Calculated properties

Calculations on Gd-doped wurtzite AlN with Gd on 8.33% of cation sites ((0001) film at -3% biaxial strain, one quasi-random Al44Gd4N48 cell) with r²SCAN+rVV10 yield a mean Born effective charge of Al (perpendicular to c) of 2.56 e, a mean Born effective charge of Al (along c) of 2.69 e, a mean Born effective charge of Gd (perpendicular to c) of 3.23 e, a mean Born effective charge of Gd (along c) of 3.31 e, a mean Born effective charge of N (perpendicular to c) of -2.61 e and a mean Born effective charge of N (along c) of -2.74 e.